First-principles data

Calculations on Ba2HfNbO6 in Fm-3m with r²SCAN yield a ΔH$_f$ of -3.35 eV atom⁻¹.
Calculations on MnGeO$_4$ in #65 with r²SCAN, quasi-harmonic to first order yield an average linear CTE at room temperature (r2SCAN) of 5.3 ppm/°C, a mean α$_L$ (r²SCAN, 300–1000 K) of 7.0 ppm/°C, a r2SCAN Grüneisen parameter γ at room temperature of 1.27 and an α$_V$ B$_T$ (300 K, r²SCAN) of 3.85 MPa/K.
Calculations on NbVO$_2$ in #166 with r²SCAN yield a V/N of 11.3 Å3/atom.
With r²SCAN, we obtain for thorium molybdate in #164 a computed electronic band gap of 4.23 eV.
Calculations on HfTi$_2$Cu in #123 with r²SCAN yield an elastic shear modulus of 36 GPa and a Young modulus of 97 GPa.
With r²SCAN, we obtain for Mg14GeO13 in R-3m a bulk modulus of 152 GPa.
Calculations on the (110) surface of Zr2O in Pnnm with r²SCAN yield a work function of 3.37 eV.
Calculations on CuZnS$_2$ in #160 with r²SCAN yield a polarised reflectance contrast ΔR at 633 nm of 10 points, an average interband ε$_2$ from 800 to 2500 nm of 3.3, a mean absorption cross section per unit volume of a small sphere in water at wavelengths from 700 to 1350 nm of 11.5 μm² per μm³ and a mean absorption cross section per unit volume of a small sphere in water at wavelengths from 400 to 700 nm of 3.4 μm² per μm³.
Calculations on Ba2ZnNpO6 in Fm-3m with r²SCAN+U yield a largest local moment of 1.06 μ_B, a spontaneous magnetization of 0.00 T and an energy of the lowest non-ferromagnetic order relative to the ferromagnetic state of -4 meV per magnetic atom.
With r²SCAN, we obtain for Ti3O4F in Immm a width of the transparency window above the lowest plasmon of 2.11 eV, a hyperbolic bandwidth of 0.79 eV, a chroma in the L*a*b* color space of 20, a CIELAB lightness of 76, a CIELAB red–green component of -2 and a CIE b* of 19.
With r²SCAN+rVV10, we obtain for niobium tetrafluoride in #139 a phonon mean free path at which the normalized cumulative κ$_L$ reaches 0.5 (BTE with r2SCAN, T = 300 K) of 4.4 nm and a four-phonon contribution to the total scattering rate of heat-carrying phonons at room temperature (BTE, r2SCAN) of 31.0 %.
Calculations on Ra$_3$Sn$_2$O$_5$S$_2$ in #139 with r²SCAN+rVV10 yield a magnetic moment of 0.00 μB per atom.